| compound | symmetry | method | bulk modulus K [GPa] |
|---|---|---|---|
| Li$_{3}$SbS$_{3}$ (lithium thioantimonite) | Pna2$_{1}$ | r2SCAN | 29 |
| zircon-type NbBO$_{4}$ | - | r2SCAN | 279 |
| Sc-Ni-Zn compound ScNi$_{4}$Zn$_{2}$ | I4/mmm | r2SCAN | 154 |
| orthorhombic ErPd2Ge | #62 | r2SCAN | 132 |
| Cs4SnBr6 | R-3c | r²SCAN+rVV10 | 14 |
| Y-V-Pt compound Y$_{3}$VPt$_{12}$ | P4/mmm | r2SCAN | 198 |
| Mg-Nb-Ni compound Mg$_{2}$NbNi$_{9}$ | P4/mmm | r2SCAN | 172 |
| Ti-Ta-Ru compound Ti$_{4}$TaRu | C2/m | r2SCAN | 154 |
| Ca-Cu-Al compound CaCu$_{2}$Al$_{5}$ | Immm | r2SCAN | 87 |
| lead selenide Pb$_{2}$Se$_{5}$ | P1 | r²SCAN+rVV10 | 30 |
| barium rhodium tin germanide BaRh$_{2}$SnGe | I4mm | r2SCAN | 63 |
| copper manganese indium selenide CuMn$_{2}$InSe$_{4}$ | I-42m | r²SCAN+rVV10 | 59 |
| Ba-Au-Zn-In compound BaAu$_{2}$Zn$_{2}$In | P-3m1 | r2SCAN | 66 |
| ScNi5Ga7 | Imm2 | r2SCAN | 142 |
| YScIrCu | F-43m | r2SCAN | 118 |
| Yb-Cd-Pb compound YbCdPb | P-62m | r2SCAN | 48 |
| barium silver fluoride BaAgF$_{4}$ | Cmcm | r2SCAN | 38 |
| sodium silver manganese telluride NaAgMnTe$_{2}$ | P3m1 | r²SCAN+rVV10 | 32 |
| LaScPt2 | R-3m | r2SCAN | 94 |
| potassium sodium thallium fluoride K$_{2}$NaTlF$_{6}$ | Fm-3m | r2SCAN | 44 |
| orthorhombic potassium thioantimonate | - | r²SCAN+rVV10 | 19 |
| fredrikssonite (Mg$_{2}$MnO$_{2}$(BO$_{3}$)) | - | r²SCAN+U | 166 |
| GdCrO$_{3}$ (gadolinium chromite) | Pnma | r²SCAN+U | 203 |
| Ba12RhPt5 | C2/m | r²SCAN+rVV10 | 15 |